Calculated properties

[DFT-r2SCAN] V3MoCu4Al4 in I4mm: theoretical VBM–CBM gap = 0.00 eV
[DFT-HSE06] Al4N3Sb in Pmm2: theoretical VBM–CBM gap = 0.00 eV